| Formula | Space group | Functional | Result |
|---|---|---|---|
| tetragonal PbBiSn2Ag12 | I4/mmm | MACE-MPA-0 (machine-learned potential) | lowest q = 0 optical phonon frequency ν_opt (minus sign if imaginary) 34.67 cm-1 |
| cubic MnCrHf2 | Fm-3m | HSE06 | lowest q = 0 optical phonon frequency ν_opt (minus sign if imaginary) 133.1 cm-1 |
| Hf5ZrC2 | C2 | SevenNet-0 (machine-learned potential) | lowest q = 0 optical phonon frequency ν_opt (minus sign if imaginary) 51.81 cm-1 |
| orthorhombic TiSiO4 | Cmmm | r2SCAN | lowest q = 0 optical phonon frequency ν_opt (minus sign if imaginary) 123.0 cm-1; orientationally averaged electronic relative permittivity ε_r,∞ 5.146; orientationally averaged refractive index in the long-wavelength limit 2.268 |
| tetragonal Pt4CdCa2Ge3 | P-4m2 | PBEsol | lowest q = 0 optical phonon frequency ν_opt (minus sign if imaginary) 38.28 cm-1 |
| orthorhombic InAl3As3Bi | Amm2 | GFN1-xTB (tight binding) | lowest q = 0 optical phonon frequency ν_opt (minus sign if imaginary) -55.43 cm-1 |
| monoclinic Zn2Sb2O7 | C2/m | PET-OMAD-S (machine-learned potential) | lowest q = 0 optical phonon frequency ν_opt (minus sign if imaginary) 57.22 cm-1 |
| trigonal Bi2MgO6 | P-31m | PBEsol | lowest q = 0 optical phonon frequency ν_opt (minus sign if imaginary) 47.78 cm-1 |
| hexagonal CdPbZr4C2 | P-6m2 | PET-MAD-S 1.6 (machine-learned potential) | lowest q = 0 optical phonon frequency ν_opt (minus sign if imaginary) 47.22 cm-1 |
| rhombohedral Sn6CuPt | R-3 | r2SCAN | lowest q = 0 optical phonon frequency ν_opt (minus sign if imaginary) 34.73 cm-1 |
| Sc2In3YSb6 | P3m1 | MACE-MPA-0 (machine-learned potential) | lowest q = 0 optical phonon frequency ν_opt (minus sign if imaginary) 29.00 cm-1 |
| rhombohedral GaIn3BSb5 | R3m | PET-OMat-S (machine-learned potential) | lowest q = 0 optical phonon frequency ν_opt (minus sign if imaginary) 25.36 cm-1 |